MgYCu (#57), Al dopant on a Mg site ($\mathrm{Al_{Mg}}$), 1/8 substitution
functional: AM05
mean density of states in a window of roughly ±0.4 eV centred on E$_F$: 0.706 states/eV per atom

Ta$_3$W, thin film exposing the (110) face, t ≈ 9 Å, outermost W atoms replaced with Re
functional: LDA
mean density of states in a window of roughly ±0.2 eV centred on E$_F$: 0.934 states/eV per atom

Nb$_6$MoRu (#139)
functional: r2SCAN
mean density of states in a window of roughly ±0.4 eV centred on E$_F$: 0.690 states/eV per atom

Ti$_2$CO(110) slab (#141), d$_{slab}$ = 4.5 Å
functional: PBEsol
E$_{vac}$ − E$_F$: 3.34 eV

CsNaPo(100) slab (#129), d$_{slab}$ = 13.4 Å
functional: HSE06
mean nearest-neighbor separation: 3.381 Å
film thickness measured between the outermost atomic centers: 10.81 Å
minimum interatomic distance: 3.062 Å

SrNiGe$_2$(100) slab (#65), d$_{slab}$ = 6.2 Å
functional: r2SCAN
surface energy: 0.93 J m⁻²

wolframite-type MgWO4 (P2/c), Y substituting for Mg, 1 in 4
functional: PBEsol
net spin magnetization integrated over the cell: 1 μB

LaPtNiAl (#160), Ga dopant on an Al site ($\mathrm{Ga_{Al}}$), 1/8 substitution
functional: PBEsol
mean density of states in a window of roughly ±0.4 eV centred on E$_F$: 0.573 states/eV per atom